First-principles data

- freestanding ZrO₂ membrane with (101) faces and 6 cation layers, derived from the tetragonal P42/nmc polymorph, indexed on a 3.6 × 3.6 × 5.2 Å cell, with 2 H2O taken up on each face, doped with 1 Ge for Zr per 45 Å² cell, dopants in the second cation layer: r²SCAN+rVV10 (remark: not checked against measurements) average effective coordination number of Ge 4.0, mean Ge–ligand bond length 1.799 Å, average Bader charge on the germanium atoms 2.46 e, average change in host bond vectors far from the dopant sites 0.03 Å
- freestanding (010)-oriented Hf₀.₅Zr₀.₅O₂ thin film 6 cation layers thick, cut from the ferroelectric orthorhombic Pca2_1 phase, polar axis c, Hf and Zr in alternate planes, 2×1 cell, bare, doped with 1 Ge for Hf per 53 Å² cell, dopants in the outermost cation layer: r²SCAN+rVV10 (remark: not checked against measurements) average effective coordination number of Ge 3.9, mean Ge–ligand bond length 1.786 Å, average Bader charge on the germanium atoms 2.43 e, average change in host bond vectors far from the dopant sites 0.01 Å